DFT results

With HSE06, we obtain for a (001)-oriented film of NbScGe (about 7 Å thick, orientation given in the ordered crystal's axes, with antimony in place of the outermost scandium) a calculated band gap of 0.00 eV.
With PBEsol, we obtain for a neutral Pd vacancy (site 1 of 4) in PtPd9Au2 (P4/mmm) (24-atom cell) a density of electronic states g(E) within roughly 0.4 eV on either side of the Fermi level of 1.396 states/eV per atom.
With HSE06, we obtain for Ta substituting for Hf in HfSb2 (I4/mcm) (1 in 8) an energy of substitution of 1.12 eV.
Calculations on Al$_{10}$Cu$_{2}$MoFeLa$_{2}$ (C2) with PBEsol yield a volumetric mass density of 4.857 g/cm^3, a mean nearest-neighbor separation of 2.521 Å, a cell length a of 8.304 Å, a length of lattice vector b of 9.717 Å, a unit-cell edge length c of 7.979 Å and an angle between the a and c axes of the conventional cell of 118.6 degrees.
Calculations on an AgRbO$_{2}$(100) slab (C2/c) (film thickness 16.3 Å) with vdW-DF-C09 yield an electron affinity of 4.25 eV.
Calculations on PtY$_{5}$Se$_{4}$ (I4/mmm) with r2SCAN yield a cell length a of 4.059 Å, a unit-cell edge length c of 29.41 Å, a volumetric mass density of 6.550 g/cm^3, a mean nearest-neighbor separation of 2.857 Å and a min. internuclear distance of 2.800 Å.
With HSE06, we obtain for the point defect $\mathrm{Cu_{Ti}}$ in TiS$_{3}$ (titanium trisulfide) (P2$_{1}$/m) (1 of 8 replaced) (remark: doubtful: the moment doesn't fit the electron count, so bands are partly filled on this k-mesh) a calculated maximum gap around the Fermi energy of 0.370 eV, a calculated E$_{gap}$ (HOMO-LUMO) of 0.000 eV, a net magnetic moment of the simulation cell (spin only) of 0.750 Bohr magnetons and a largest atomic spin magnetic moment of 0.141 Bohr magnetons. As measured, undoped TiS3 (P21/m) has a band gap of 1.3 eV.
With HSE06, we obtain for an Al$_{2}$InP$_{2}$Sb(100) slab (Imm2) (film thickness 12.3 Å) a surface energy per unit area of 0.61 J/m^2.
With EAM (force field), we obtain for the (010) surface of TaW2Mo4 (Cm) (6.3 Å film) a surface energy per unit area of 2.65 J/m^2.
Calculations on a neutral As vacancy (site 2 of 6) in In2Ga5As6Sb (Imm2) (28-atom cell) with HSE06 (remark: doubtful: the moment doesn't fit the electron count, so bands are partly filled on this k-mesh) yield a calculated E$_{gap}$ (HOMO-LUMO) of 0.000 eV, a net magnetic moment of the simulation cell (spin only) of 0.750 Bohr magnetons and a largest atomic spin magnetic moment of 0.129 Bohr magnetons.
With PBEsol, we obtain for Au2Cu3Al2 (C2/m) a volume per atom of 13.9 Å^3/atom.
Calculations on the point defect $\mathrm{Cr_{Pd}}$ (site 1 of 2) in NiPd$_{3}$Se$_{4}$ (P4$_{2}$/m) (1 of 12 replaced) with SevenNet-0 (machine-learned potential) yield an energy of substitution of 0.55 eV.
Calculations on the point defect $\mathrm{Zr_{Hf}}$ (13-fold site) in CuHf$_{3}$ (P4/mmm) (1 of 24 replaced) with r2SCAN yield a cell length a of 3.149 Å, a unit-cell edge length c of 7.854 Å, an average bond length at the dopant site (13 nearest neighbors) of 3.082 Å and a lattice volume change on a per-atom basis of 0.170 %.
With SCAN, we obtain for the point defect $\mathrm{Te_{Po}}$ in Rb$_{2}$PoCl$_{6}$ (I4/m) (1 of 4 replaced) (remark: doubtful: it includes the strain energy of another functional's geometry) an energy of substitution of 0.33 eV.
With PBEsol, we obtain for a Sn$_{2}$Ga$_{3}$FeSc$_{3}$(10$\bar{1}$0) slab (P$\bar{6}$2m) (film thickness 6.0 Å) a density of electronic states g(E) within roughly 0.2 eV on either side of the Fermi level of 0.672 states/eV per atom.
Calculations on Zn substituting for Ag in Mg4RhAg (P4/mmm) (1 in 4) with r2SCAN (remark: doubtful) yield a density of electronic states g(E) within roughly 0.4 eV on either side of the Fermi level of 0.298 states/eV per atom.
With SOGGA, we obtain for a PbZrO$_{4}$(110) slab (I4$_{1}$/a) (film thickness 5.5 Å) an electron affinity of 5.11 eV.
With MACE-MPA-0 (machine-learned potential), we obtain for a Mn$_{2}$WTa$_{3}$(110) slab (P4/mmm) (film thickness 8.7 Å) a surface energy per unit area of 2.60 J/m^2.
With MACE-MPA-0 (machine-learned potential), we obtain for the neutral point defect $\mathrm{V_{Au}}$ (next to 3 P) in Au$_{2}$Sr$_{2}$PAs (P$\bar{6}$m2) (relative to the pure elements, supercell of 24 atoms) a formation energy E$_{f}$ of 0.58 eV.
With mBEEF, we obtain for the point defect $\mathrm{Lu_{Sr}}$ in SrO$_{2}$ (strontium peroxide) (Cmcm) (1 of 12 replaced) (remark: doubtful) a calculated maximum gap around the Fermi energy of 1.761 eV.
Calculations on a Cr$_{5}$V$_{3}$(110) slab (P4/mmm) (film thickness 8.1 Å) with HISS yield a calculated band gap of 0.00 eV.
With HSE06, we obtain for Sc$_{2}$Se$_{3}$ (scandium(III) selenide) (Fddd) a calculated band gap of 1.46 eV. Experiment gives Sc2Se3 (Fddd) a band gap of 2.13 eV.
With PBEsol, we obtain for a Bi$_{2}$Sn$_{2}$Ca(0001) slab (R$\bar{3}$m) (film thickness 8.9 Å) a VBM depth below vacuum of 3.88 eV.
With HSE06, we obtain for a Ba$_{2}$CN$_{2}$Br$_{2}$(010) slab (C2/m) (film thickness 6.9 Å) a calculated minimum vertical band gap of 3.858 eV.
Calculations on the (110) surface of LaAgInGa (F-43m) (7.5 Å film) with r2SCAN yield a surface energy per unit area of 0.77 J/m^2.
With sX-LDA, we obtain for BiSbTe$_{3}$ (C2/m) a density of electronic states g(E) within roughly 0.4 eV on either side of the Fermi level of 0.203 states/eV per atom.
Calculations on a Ga$_{2}$TiF$_{8}$(010) slab (C2/m) (film thickness 3.4 Å) with LDA yield a calculated minimum vertical band gap of 1.374 eV.
With HISS+SOC, we obtain for an AlCuIrTi(110) slab (F$\bar{4}$3m) (film thickness 6.4 Å) a workfunction of 4.37 eV.
Calculations on an Ag$_{2}$LaMg(10$\bar{1}$0) slab (P6$_{3}$/mmc) (film thickness 8.3 Å) with PBEsol yield a surface energy per unit area of 1.17 J/m^2.
Calculations on the point defect $\mathrm{In_{Ge}}$ (site 4 of 12) in SnGe$_{6}$Si (Cm) (1 of 36 replaced) with r2SCAN yield a cell length a of 7.067 Å, a length of lattice vector b of 4.081 Å, a unit-cell edge length c of 26.87 Å, an average bond length at the dopant site (4 nearest neighbors) of 2.590 Å and a lattice volume change on a per-atom basis of 0.860 %.
Calculations on Cu3AsS4 (Pmn21) with PBEsol yield a density of electronic states g(E) within roughly 0.4 eV on either side of the Fermi level of 0.211 states/eV per atom.
With HISS, we obtain for a D019 SnTi$_{3}$(10$\bar{1}$1) slab (P6$_{3}$/mmc) (film thickness 10.3 Å) a workfunction of 3.45 eV.